1. Sr2LiAgIn4Si2 (space group #38): PET-OMat-S (machine-learned potential) modulus of rigidity (Hill average) 23.02 GPa, Hill-averaged Young's modulus 58.48 GPa, Poisson's ratio (Hill) 0.270, longitudinal sound speed in the polycrystalline material 3.669 km/s, polycrystalline shear wave velocity 2.058 km/s, elastic Debye temperature θD 234.4 K
2. Sn3GeN2 (space group P63/mmc): HSE06 (remark: doubtful: it includes the strain energy of another functional's geometry) heat of formation 0.57 eV atom⁻¹